Simulation summary

## monoclinic Ba-Sn-Bi compound Ba4Sn2Bi5 (P2/m, No. 10)
r2SCAN+rVV10 results
second-largest principal plasma energy ħω_p as a fraction of the largest: 0.92
solar absorptivity of a planar surface: 48 %
daylight transmittance at a film thickness of 200 nm: 0.00 %
localised surface plasmon Q factor (−ε1/ε2) for 555 nm light: 0.11
R at 555 nm: 49 %
variation of reflectance R with polarisation at 555 nm: 32 points

## β-Ta2H (C222, No. 21)
r2SCAN results
second-largest principal plasma energy ħω_p as a fraction of the largest: 0.93
solar absorptivity of a planar surface: 44 %
daylight transmittance at a film thickness of 200 nm: 0.00 %
localised surface plasmon Q factor (−ε1/ε2) for 555 nm light: 0.00
R at 555 nm: 50 %
variation of reflectance R with polarisation at 555 nm: 2 points

## trigonal La3Te2S (P-3m1, No. 164)
r2SCAN+rVV10 results
second-largest principal plasma energy ħω_p as a fraction of the largest: 0.89
solar absorptivity of a planar surface: 51 %
daylight transmittance at a film thickness of 10 nm: 73 %
localised surface plasmon Q factor (−ε1/ε2) for 633 nm light: 0.05
R at 633 nm: 27 %
variation of reflectance R with polarisation at 633 nm: 7 points

## orthorhombic Th-Sn compound ThSn2 (Cmcm, No. 63)
r2SCAN+rVV10 results
second-largest principal plasma energy ħω_p as a fraction of the largest: 0.99
solar absorptivity of a planar surface: 41 %
daylight transmittance at a film thickness of 10 nm: 23 %
localised surface plasmon Q factor (−ε1/ε2) for 633 nm light: 0.02
R at 633 nm: 56 %
variation of reflectance R with polarisation at 633 nm: 3 points

## hexagonal Tb-Zn-Sn compound TbZnSn (P63/mmc, No. 194)
r2SCAN results
second-largest principal plasma energy ħω_p as a fraction of the largest: 1
solar absorptivity of a planar surface: 48 %
daylight transmittance at a film thickness of 10 nm: 21 %
localised surface plasmon Q factor (−ε1/ε2) for 800 nm light: 0.00
R at 800 nm: 54 %
variation of reflectance R with polarisation at 800 nm: 5 points

## hexagonal yttrium germanide (Y5Ge3) (P63/mcm, No. 193)
r2SCAN results
second-largest principal plasma energy ħω_p as a fraction of the largest: 0.93
solar absorptivity of a planar surface: 53 %
daylight transmittance at a film thickness of 10 nm: 28.3 %
localised surface plasmon Q factor (−ε1/ε2) for 555 nm light: 0.00
R at 555 nm: 45 %
variation of reflectance R with polarisation at 555 nm: 3 points

## Sc2PtGe (Fm-3m)
r2SCAN results
second-largest principal plasma energy ħω_p as a fraction of the largest: 1
solar absorptivity of a planar surface: 47 %
daylight transmittance at a film thickness of 10 nm: 40 %
localised surface plasmon Q factor (−ε1/ε2) for 633 nm light: 0.00
R at 633 nm: 40 %
variation of reflectance R with polarisation at 633 nm: 0 points

## tetragonal Fe-Pt compound Fe5Pt4 (I4/mmm, No. 139)
r2SCAN results
second-largest principal plasma energy ħω_p as a fraction of the largest: 0.89
solar absorptivity of a planar surface: 35 %
daylight transmittance at a film thickness of 10 nm: 17 %
localised surface plasmon Q factor (−ε1/ε2) for 633 nm light: 0.11
R at 633 nm: 61 %
variation of reflectance R with polarisation at 633 nm: 1 points